DFT results

RuIrPdPt (P4mm), (101) surface, ending in Ir over Pd
functional: DFT (r2SCAN)
work function φ: 5.05 eV

Sr₂CaAg₂Al₇(011̄2) (R3̄m), AgAl₂-terminated, with Sr beneath
functional: DFT (r2SCAN)
work function φ: 3.20 eV

Mg₈AgZn₂(100) (C2/m), Mg-terminated, with Ag beneath
functional: DFT (r2SCAN)
work function φ: 3.67 eV

CuInSe2 (P-4m2), (101) surface, ending in Se over Se and CuIn
functional: r2SCAN+rVV10
work function φ: 6.10 eV
lab value: CuInSe2 (chalcopyrite, I-42d): work function = 5.2 eV

AuSn(001) (Pnma), AuSn-terminated, with AuSn beneath
functional: DFT (r2SCAN)
work function φ: 4.36 eV

Ta₄Fe₄Si₇(101) (I4/mmm), terminated by a half-occupied layer of Fe, with Ta₂Si₂ beneath
functional: DFT (r2SCAN)
work function φ: 4.15 eV

Zr₄GaC₃(0001) (P6₃/mmc), Zr-terminated, with C beneath
functional: DFT (r2SCAN)
work function φ: 4.57 eV

SrCu₂Ga₅(100) (Immm), SrCu₂Ga₅-terminated, with SrCu₂Ga₅ beneath
functional: DFT (r2SCAN)
work function φ: 3.99 eV

LiBa₃Ru₂O₉(110) (Cmcm), terminated by Li₀.₅Ba (out of Li₂Ba₂), with O beneath
functional: DFT (r2SCAN)
work function φ: 3.77 eV

Co₃GaGe₂(0001) (P6/mmm), terminated by 2 Ge, with Co₃Ga beneath
functional: DFT (r2SCAN)
work function φ: 4.91 eV

AgCuIn₂Se₄(101) (I4̄2m), Se-terminated, with In beneath
functional: r2SCAN+rVV10
work function φ: 5.70 eV

CaCu₄Al₈(110) (I4/mmm), CaCu₂-terminated, with 2 Al beneath
functional: DFT (r2SCAN)
work function φ: 2.96 eV

YCu₂Ge₂(001) (I4/mmm), terminated by a half-occupied layer of Y, with Ge beneath
functional: DFT (r2SCAN)
work function φ: 3.21 eV

WNiP₂(101̄4) (P6₃/mmc), P-terminated, with P and W₂Ni₂ beneath
functional: DFT (r2SCAN)
work function φ: 5.00 eV

Cr₂TiTe₆(201̄) (C2/m), terminated by 2 Te, with Te beneath
functional: r2SCAN+rVV10
work function φ: 5.44 eV

Sc₂Mg₂AgAu₂Zn(001) (P4̄m2), ScMg-terminated, with AuZn beneath
functional: DFT (r2SCAN)
work function φ: 3.41 eV